First-principles data

LaGeBi (space group Cmcm, orthorhombic), pair: Bi Ge | PET-MAD scaled to r2SCAN+rVV10, in a cluster expansion on structures that the potential relaxed and DFT didn't (remark: or higher) | onset temperature of the fully disordered phase (DFT-scaled ML-potential cluster expansion): 4000 K
SrMgZnSn2 (space group P4/nmm), pair: Mg Zn | PET-MAD scaled to r2SCAN, in a cluster expansion on structures that the potential relaxed and DFT didn't (remark: or higher) | onset temperature of the fully disordered phase (DFT-scaled ML-potential cluster expansion): 4000 K